First-principles data

Within GW (G0W0 from PBE), W2Se3Te [P3m1] (+1% biaxial strain in the (0001) plane, other dimensions held) is found to have a theoretical band gap of 1.16 eV.